Calculated properties

| Formula | Space group | Method | Remark | Mixing enthalpy with respect to Cccm CaAl2Te4 and Cccm CaGa2Te4 [meV/atom] |
|---|---|---|---|---|
| Ca2AlGa3Te8 | Pm, No. 6 | PBEsol+D3 | doubtful: it includes the strain energy of another functional's geometry | 0.414 |
| CaAlGaTe4 | Ama2, No. 40 | HSE06 | doubtful: it includes the strain energy of another functional's geometry | 1.016 |